Simulation summary

crystal, space group, system, theory, remark, result, lab value
Rb2NaRhI4Br2, C2/m, at 4 GPa, DFT (r2SCAN), -, static permittivity 8.0, -
V3In, Cmmm, -, DFT-PBEsol, without LO-TO splitting, top optical phonon 289 cm⁻¹, -
Ca2AuSb, Fm-3m, in the Ca2AuBi lattice, M11-L, -, calculated smallest direct gap 0.893 eV, -
ordered Hf0.25Zr0.75O2, C222, -, ωB97X, -, calculated band gap 10.81 eV, -
rutile SnO2, P4_2/mnm, "(100) biaxial strain, ε = +1%", LC-ωPBE, -, calculated band gap 8.30 eV, SnO2 (P42/mnm): band gap 3.6 eV (n-type)
LiLaAg2, R-3m, -, DFT-PBEsol, -, volume 22.4 Å³ per atom, -
Hg2Zn4S3Se3, P3m1, "+2% uniaxial strain along [0001], other dimensions held", DFT (r2SCAN), -, lowest optical phonon at the zone centre (negative if imaginary) 22.12 cm⁻¹, -
Sr2HfO4, Pbam, "(001) biaxial strain, ε = -1.5%", vdW-DF3-opt1, -, "energy relative to the unstrained cell 5.434 meV/atom; mean in-plane stress, positive in tension -3.890 GPa", -
AlPSiS, P3m1, -, MACE-MPA-0+D3(BJ) (machine-learned potential), -, shear modulus (Hill average) 24.61 GPa; Young's modulus (Hill average) 63.03 GPa; elastic constant C11 132.4 GPa; elastic constant C12 48.79 GPa; elastic constant C13 18.58 GPa; elastic constant C33 52.17 GPa, -
ordered YTe0.5Se0.5, R3m, -1.5% strain applied along the [11-20] axis, DFT (r2SCAN), -, volume 26.4 Å³ per atom, -
NaMgTeI, P3m1, -, DFT-PBEsol, -, elastic Debye temperature 160.9 K, -
Ga3AlN3Sb, R3m, -, DFT-PBEsol, -, energy of formation -0.47 eV per atom, -